r2SCAN+rVV10 gives a surface Hf atom (bonded to 3 O and 4 F, and to O of the adsorbate; 2.2 Å below the adsorbate-free surface's top heavy atom) beside intact adsorbed RuO4 on HfO2(-111) (monoclinic, fluorinated, F coverage 18.3 nm⁻²) (at a coverage of 0.76/nm²) (remark: the surface is metastable, as it has a lower form; a bond of the surface opens) a shortest bond length Hf-O of 1.96 Å, a longest bond length Hf-O of 2.28 Å, a shortest bond length Hf-F of 2.05 Å, a longest bond length Hf-F of 2.37 Å and a bond length Hf-O (to the adsorbate) of 2.33 Å.
r2SCAN+rVV10 predicts that a Hf atom (in C2H7HfO3; bonded to 3 O, and to 2 O of the surface) of the adsorbed product of the step O-Hf(OMe)3* + H2O → O-Hf(OH)(OMe)2* + MeOH (earlier: Hf(OMe)4 monomer binds at O-H and loses OMe as MeOH) on (101) face of alpha-cristobalite SiO2 carrying 4.9 hydroxyls per square nanometre as single silanols (at a coverage of 0.61/nm²) (remark: the product may have lower forms) has a shortest bond length Hf-O of 1.90 Å, a longest bond length Hf-O of 2.04 Å, a shortest bond length Hf-O (to the surface) of 1.95 Å, a longest bond length Hf-O (to the surface) of 2.35 Å and a height above the adsorbate-free surface's top heavy atom of 1.2 Å.